| Formula | Symmetry | Case | Method | Remark | Result |
|---|---|---|---|---|---|
| Sc₄N | Cmce, orthorhombic | - | SevenNet-0 (machine-learned potential) | doubtful: it relaxed to a cell whose proportions differ from the given one's by over 8% | lowest optical phonon at the zone centre (negative if imaginary) -54.53 cm⁻¹ |
| C₁₆H₂₄I₄CuN₂ | C2, monoclinic | - | N12 | - | magnetic moment 0.02 μB per atom |
| GaPt₂Hg₂ | P4/mbm, tetragonal | - | vdW-DF2 | doubtful: it includes the strain energy of another functional's geometry | formation energy 0.16 eV per atom |
| PdSn4 | Ccce | +3% uniaxial strain along [100], other dimensions held | vdW-DF-C09 | - | energy relative to the unstrained cell 7.727 meV/atom; uniaxial stress, positive in tension 3.109 GPa |
| InAu₈ | I4/mmm, tetragonal | - | GGA-PBEsol | doubtful | density of states within about 0.2 eV of the Fermi level 0.333 states/eV per atom |
| ZnIrY₂ | P4/mmm, tetragonal | - | r2SCAN-L | doubtful | mean Fermi velocity 5.311 10⁵ m/s |
| SnNaTe₂ | I4/mcm, tetragonal | - | r²SCAN | - | volume 31.9 Å³ per atom |
| Ga₃Al₃Mn₂ | C222, orthorhombic | - | HSE | - | calculated band gap 0.00 eV |